DFT results

* AlCrO₃ (space group R3c), temperature: 600, mass of: Al, mass: 52.0: Boltzmann equation in r2SCAN+U, with Al's mass set to 52 (remark: without scattering by spins) orientation-averaged phonon thermal conductivity at 600 K from the Boltzmann transport equation using r²SCAN+U and a modified mass for one element 12.75 W m-1 K-1, phonon thermal conductivity κph in the best heat-conducting direction at 600 K with the mass of one atomic species altered (Boltzmann transport, r2SCAN with a Hubbard U correction) 13.54 W m-1 K-1, minimum over directions of the lattice thermal conductivity κl at 600 K from r2SCAN+U Boltzmann transport with mass substitution on one element 12.36 W m-1 K-1, ratio of κph in the most conductive direction to that in the least conductive at 600 K with one element assigned a different mass (BTE, r2SCAN with Hubbard U) 1.10, r2SCAN+U BTE mean phonon thermal conductivity κph at 600 K with no isotope disorder and the mass of one element substituted 12.77 W m-1 K-1, a-axis lattice thermal conductivity at 600 K (BTE, r2SCAN+U, atomic mass of one element modified) 12.36 W m-1 K-1